First-principles data

With TM, we obtain for aluminum replacing indium (AlIn) in chalcopyrite InAgSe2 (1 out of 8) (remark: doubtful: it includes the strain energy of another functional's geometry) a substitution energy of -0.76 eV.
Calculations on gallium replacing germanium (GaGe) (site 4 of 4) in tetragonal tin germanide (Sn5Ge7) (No. 115) (1 out of 14) with PET-OMAD-S (machine-learned potential) yield a substitution energy of 0.09 eV.
With hybrid DFT (HSE06), we obtain for manganese replacing silver (MnAg) (site 1 of 3) in orthorhombic silver tin selenide (Ag2SnSe3) (No. 43) (1 out of 8) (remark: doubtful: it includes the strain energy of another functional's geometry) a substitution energy of -0.61 eV.
Calculations on lithium replacing nickel (LiNi) in orthorhombic Nb-Fe-Ir-Ni compound NbFeIrNi (No. 47) (1 out of 8) with DFT (r2SCAN) yield a substitution energy of 1.06 eV.
Calculations on tungsten replacing copper (WCu) in hexagonal delafossite CuYO2 (1 out of 8) with hybrid DFT (HSE06) (remark: doubtful: it includes the strain energy of another functional's geometry) yield a substitution energy of 4.10 eV.
Calculations on Ag substituting for Pt (14-fold site) in CaSc2Pt3 (P4/mmm) (1 in 12) with DFT (r2SCAN) (remark: doubtful) yield a substitution energy of 1.82 eV.
Calculations on V substituting for Nb (14-fold site) in Nb6CP2 (C2/m) (1 in 18) with DFT (PBEsol) yield a substitution energy of 0.53 eV.
With SevenNet-0+D3(BJ) (machine-learned potential), we obtain for arsenic replacing tellurium (AsTe) (site 1 of 7) in triclinic Bi3Sb3S2Te7 (No. 1) (1 out of 14) a substitution energy of 0.63 eV.
Calculations on Rb substituting for Cs in Cs2VCl4Br2 (I4/mmm) (1 in 8) with MACE-MPA-0 (machine-learned potential) yield a substitution energy of 0.20 eV.
Calculations on nickel replacing rhodium (NiRh) in rhombohedral actinium rhodium hydride (AcRhH6) (No. 166) (1 out of 4) with hybrid DFT (HSE06) (remark: doubtful: it includes the strain energy of another functional's geometry) yield a substitution energy of 2.22 eV.
With vdW-DF3-opt1, we obtain for silicon replacing aluminum (SiAl) in hexagonal Hf-Cu-Al compound HfCu2Al (No. 194) (1 out of 8) (remark: doubtful: it includes the strain energy of another functional's geometry) a substitution energy of 0.02 eV.
With vdW-DF-cx, we obtain for gallium replacing aluminum (GaAl) in trigonal barium lanthanum aluminum germanide (BaLaAl2Ge2) (No. 164) (1 out of 8) (remark: doubtful: it includes the strain energy of another functional's geometry) a substitution energy of -0.21 eV.